Calculations on N on Si's site with added H near the interface of nitrided SiO2 on 4H-SiC(11-20) (2.3 Å into the 4H-SiC from interface 1) with r²SCAN (remark: one site in one model; one charge is only metastable; the passivant doesn't stay bonded at the defect; includes a wider rearrangement of the stack; the same calculation in HSE06 missed its lab check) yield an E_t − E_v (0/-1), 4H-SiC of 5.13 eV and an E_t − E_v (0/-2), 4H-SiC of 3.83 eV.
Calculations on an O vacancy with added 2 H near the interface of Al2O3 on 4H-SiC(0001) (0.8 Å into the amorphous Al2O3 from interface 1, the Si face, (0001), of 4H-SiC against Al2O3) with HSE (remark: one site in one model; a metastable level; the passivant doesn't stay bonded at the defect; this method missed its lab check) yield an E_t − E_v (+4/+3), 4H-SiC of 0.79 eV.